orthorhombic ordered AlP0.25As0.75 [Pmn2_1, orthorhombic] was studied in HSE06, where its calculated width of the largest electronic gap close to EF equals 2.023 eV and its calculated occupied-unoccupied gap equals 2.023 eV.
A neutral N vacancy (site 1 of 2) in Hf3NbMo2N6 [R3] (48-atom cell, from the pure elements) was studied in PET-MAD-S 1.6 (machine-learned potential), where its formation enthalpy equals 3.73 eV.
A neutral Pt self-interstitial in tetragonal Au2PtY [I-4m2, tetragonal] (supercell size: 36 atoms, reference: pure elements) was studied in r2SCAN+SOC (remark: doubtful: it includes the strain energy of another functional's geometry), where its formation enthalpy equals 1.76 eV.
L12 Ni3Ge was studied in HSE06 (remark: doubtful: it includes the strain energy of another functional's geometry), where its E_f equals -0.25 eV per atom. Measurements on Ni3Ge (Pm-3m) find a formation enthalpy of -117 kJ/mol, or -0.303 eV/atom.
Within r²SCAN, Cd replacing Cu in tetragonal Cu4RbSe3 [P4/mmm, tetragonal] (1 in every 16 substituted) (remark: doubtful: this method may have relaxed the cell to another structure than the given one) is found to have a unit-cell edge length a of 4.056 angstrom, a cell parameter along the c axis of 10.19 angstrom, an avg. dopant–NN distance (9 neighbors) of 2.990 angstrom and a relative change in mean atomic volume of 4.068 %.
Within HSE06, a slab model of the (11-20) surface of Cu4ScP2 (~8 Å thick, indexed on the ordered crystal's axes, outermost Cu replaced by Co) is found to have a density of states N(E) averaged over approximately EF ± 0.2 eV of 0.204 states/eV per atom, a spin polarization ratio near the Fermi energy of -18.42 % and a largest single-site spin moment (m_max) of 1.889 Bohr magnetons.
Within r2SCAN+SOC, Al replacing Zn (site 1 of 3) in orthorhombic Zn4La2MgSi3 [C222, orthorhombic] (1 in every 12 substituted) is found to have a ΔE_sub of 0.35 eV.
tetragonal InRh2Nb2 [I4/mmm, tetragonal] was studied in OFR2 (remark: doubtful: the average over energy may be far from the value at the Fermi level itself, and can even change the other way), where its density of states N(E) averaged over approximately EF ± 0.4 eV equals 0.818 states/eV per atom.
Within GGA-PBEsol, the orthorhombic Zn5Pt6Zr (010) surface [Cmmm, orthorhombic] (6.0-Å-thick slab) is found to have a work function of 4.80 eV.
rhombohedral Cd3BeTe3Se [R3m, rhombohedral] was studied in GGA-PBEsol, where its hole effective mass (harmonic mean over directions) equals 0.326 m₀, its Voigt–Reuss–Hill shear modulus equals 18.18 GPa, its isotropic Young's modulus in the Voigt–Reuss–Hill (VRH) scheme equals 48.41 GPa, its highest Gamma-point phonon wavenumber of the calculated cell equals 423.3 cm-1, its BeCd3Se4–BeCd3Te4 mixing energy (P-43m endmembers as reference) equals 11.57 meV atom⁻¹ and its Poisson's ratio (Hill) equals 0.332.
BiGaO3 [Pnma] was studied in N12-SX, where its calculated bandgap energy equals 4.28 eV.
the tetragonal SnCu2Sc2 (101) surface [P4/mbm, tetragonal] (9.3-Å-thick slab) was studied in r²SCAN, where its density of states N(E) averaged over approximately EF ± 0.2 eV equals 0.671 states/eV per atom.
Within GGA-PBEsol, the (101) surface of Mg4AgGa5 [P4/mmm] (11.9 Å film) (remark: doubtful: the cells may differ in a second way, such as a distortion that only some of them made, so their differences needn't come from the stated change) is found to have a work function of 3.77 eV.
Ge7SbSSe6Te [P1] (middle pair) was studied in r2SCAN+rVV10 (remark: doubtful: the reference from which the result counts may be unsound), where its pair interaction energy (negative = attractive) equals -0.177 eV.
Within r²SCAN, the tetragonal ordered InP0.5Sb0.5 (110) surface [I-42d, tetragonal] (8.8-Å-thick slab) is found to have an EA of 3.78 eV.
The (111) surface of PdIn2 [Fm-3m] (18.3 Å film) was studied in GGA-PBEsol (remark: doubtful), where its density of states N(E) averaged over approximately EF ± 0.2 eV equals 0.413 states/eV per atom.
Within r²SCAN, Sn substituting for Si (site 5 of 7) in Si11C [Pmm2] (1 in 44) is found to have a ΔE_sub of 0.92 eV.
Within r²SCAN, the tetragonal W2Ca3N6 (101) surface [I4/mmm, tetragonal] (11.4-Å-thick slab) is found to have a calculated bandgap energy of 0.81 eV.
monoclinic AgRhP2O8 [C2/m, monoclinic] was studied in r²SCAN, where its density of states N(E) averaged over approximately EF ± 0.4 eV equals 0.423 states/eV per atom, its spin polarization ratio near the Fermi energy equals -21.22 % and its largest single-site spin moment (m_max) equals 0.440 Bohr magnetons.
Within GGA-PBEsol, the monoclinic Hf2Se3 (010) surface [C2/c, monoclinic] (22.3-Å-thick slab) is found to have a work function of 4.08 eV.
Within GGA-PBEsol, the tetragonal Fe5TaTi4 (110) surface [P4/mmm, tetragonal] (6.2-Å-thick slab) is found to have an E_surf of 2.79 J/m2.
the monoclinic ordered Ge0.4Si0.6 (110) surface [C2/c, monoclinic] (9.4 Å slab, dangling bonds saturated with H) was studied in N12-SX, where its EA equals 2.97 eV.
A sheet of NiNb2S6 [C2/m] (1 layer) was studied in r2SCAN+rVV10, where its work function equals 5.81 eV.
Within HSE06, the tetragonal AlPtLaSi2 (100) surface [I4mm, tetragonal] (10.9-Å-thick slab) is found to have a work function of 3.83 eV.
The (100) surface of CuNb2O6 [P-1] (10.9 Å film) was studied in r²SCAN (remark: not the ground state), where its net magnetic moment μ equals 0.11 μB per atom.
The (100) surface of CaZnAl [Imm2] (4.5 Å film) was studied in r²SCAN, where its E_surf equals 1.02 J/m2.
The (001) surface of TiNb4C4 [I4/m] (6.7 Å film) was studied in HSE06, where its work function equals 3.43 eV.
Within HSE06, Al replacing Zn (next to 4 Te) in monoclinic ordered Cd0.5Zn0.5S0.25Te0.75 [Pm, monoclinic] (1 in every 8 substituted) (remark: doubtful: it includes the strain energy of another functional's geometry) is found to have a ΔE_sub of 1.37 eV.
Within r²SCAN, the orthorhombic Zr2MgN3 (001) surface [Pnma, orthorhombic] (4.8-Å-thick slab) is found to have an average nearest-neighbor distance of 2.188 angstrom, a separation of the film's two opposite outermost atomic planes of 3.174 angstrom and a shortest nearest-neighbor distance of 2.155 angstrom.
The (010) surface of Ga2Al3AsSb4 [Cm] (8.6 Å film) was studied in r2SCAN+D3(BJ)-ATM, where its EA equals 4.01 eV.
A neutral missing Ge atom (site 4 of 11) in monoclinic SnGe11 [Pm, monoclinic] (24 atoms per supercell) was studied in GFN1-xTB (tight binding) (remark: doubtful: a label or description may not fit the structure that was computed), where its density of states N(E) averaged over approximately EF ± 0.4 eV equals 0.311 states/eV per atom.
Within PET-OMat-S (machine-learned potential), neutral Ag on the Ga site (5-fold site) in tetragonal Ga3AgSr2Ge4 [P-4m2, tetragonal] (supercell size: 30 atoms, reference: pure elements) is found to have a formation enthalpy of -0.04 eV.